Computed values

r2SCAN+rVV10 predicts that AgAsBaSe3 (C2/m, #12) has a hole mass (along b) of 0.86 m_e, a hole mass (at 9° from [10−1]) of 1.3 m_e and a hole mass (at 3° from [101]) of 2.3 m_e. DFT (r2SCAN) gives Ga2LaMg3 (Immm, #71) an electrons per atom (filled shells, Ga 4p) of 3.2 and a band centre from the Fermi level (filled shells, Ga 4p) of -2.07 eV.